DFT (r2SCAN) run on orthorhombic BeSiN2 (Pna21) finished: shear elastic modulus = 188 GPa, E-modulus = 445 GPa
DFT (r2SCAN) run on β-Mg₂P₂O₇ (C2/m, monoclinic) finished: shear elastic modulus = 70 GPa, E-modulus = 179 GPa
r2SCAN+U run on La4Mo2O11 (P42/n) finished: shear elastic modulus = 59 GPa, E-modulus = 154 GPa
r2SCAN+rVV10 run on Ag₂CdSiTe₃Se (Cm, monoclinic) finished: shear elastic modulus = 14 GPa, E-modulus = 38 GPa
DFT (r2SCAN) run on Fe₇Al₁₂ (P1̄, triclinic) finished: shear elastic modulus = 74 GPa, E-modulus = 186 GPa
DFT (r2SCAN) run on B1 CeN finished: shear elastic modulus = 80 GPa, E-modulus = 196 GPa
DFT (r2SCAN) run on chalcopyrite LiGaTe2 (I-42d) finished: shear elastic modulus = 15 GPa, E-modulus = 37.5 GPa
DFT (r2SCAN) run on Mn2CoGe (Imm2) finished: shear elastic modulus = 43 GPa, E-modulus = 115 GPa
DFT (r2SCAN) run on Rb2Ca(TeO3)2 (R-3m) finished: shear elastic modulus = 16 GPa, E-modulus = 42 GPa
DFT (r2SCAN) run on YMgCu₄ (F4̄3m, cubic) finished: shear elastic modulus = 49 GPa, E-modulus = 127 GPa
DFT (r2SCAN) run on MgMo₃S₄ (P1, triclinic) finished: shear elastic modulus = 46 GPa, E-modulus = 116 GPa
DFT (r2SCAN) run on Ti₃SnO (Cmcm, orthorhombic) finished: shear elastic modulus = 48 GPa, E-modulus = 130 GPa
DFT (r2SCAN) run on Th2SnN2 (I4/mmm) finished: shear elastic modulus = 35 GPa, E-modulus = 88 GPa
DFT (r2SCAN) run on Sc₄C₃ (I4̄3d, cubic) finished: shear elastic modulus = 70 GPa, E-modulus = 176 GPa
DFT (r2SCAN) run on Ba3(PO4)2 (R-3m) finished: shear elastic modulus = 37 GPa, E-modulus = 97 GPa
DFT (r2SCAN) run on MnPdAs (P6̄2m, hexagonal) finished: shear elastic modulus = 18 GPa, E-modulus = 51 GPa